Calculated properties

Fe2NiSi(110) (F-43m), 3.9 Å film by PBE => E_vac − EF 4.6 eV
KCrS2 (R-3m), (11-20) surface, 3.6 Å film by PBEsol => E_vac − EF 3.3 eV
Ga2AlSb3(010) (Imm2), 6.5 Å film by PBEsol => E_vac − EF 4.8 eV
Au (Fm-3m), (110) surface, 4.3 Å film by PBEsol => E_vac − EF 5.2 eV; vs lab value: work function = 5.2 eV (fcc, single crystal, (110) face)
PtSeTe(11-20) (P3m1), 9.8 Å film by PBE => E_vac − EF 4.7 eV
PtNiGeSi (Pmc21), (010) surface, 5.9 Å film by PBEsol => E_vac − EF 4.8 eV
HfTiS2Se2, Cl replacing S in a sheet, 1 in 12 by r2SCAN => E_vac − EF 5.3 eV
IrCo5 (Cmmm), (010) surface, 5.3 Å film by PBEsol => E_vac − EF 4.8 eV
CrGeTe2(10-10) (P-3m1), 7.2 Å film by PBE => E_vac − EF 4.3 eV
Ti2ZrCN2 (P3m1), (11-20) surface, 9.3 Å film by r2SCAN => E_vac − EF 3.1 eV
Ta2NbC3(001) (Immm), 9.5 Å film by PBE => E_vac − EF 4.0 eV
beta-brass (CuZn) (Pm-3m), (110) surface, 10.3 Å film by PBE+D3 => E_vac − EF 4.7 eV